Calculated properties

- GaAl2PAs2 (space group P3m1, trigonal): DFT (r2SCAN) (remark: without LO-TO splitting) highest-frequency Γ mode without LO–TO splitting 428 cm-1
- LaNbSe4 (space group I41/a, tetragonal): MACE-MPA-0 (machine-learned potential) (remark: without LO-TO splitting) highest-frequency Γ mode without LO–TO splitting 241 cm-1
- SrMgCdN2 (space group I4mm), on the lattice of SrMgZnN2: MACE-MPA-0 (machine-learned potential) (remark: without LO-TO splitting) highest-frequency Γ mode without LO–TO splitting 781 cm-1
- NbMoSSe3 (space group P3m1, trigonal): r²SCAN+D3(BJ) (remark: without LO-TO splitting) highest-frequency Γ mode without LO–TO splitting 421 cm-1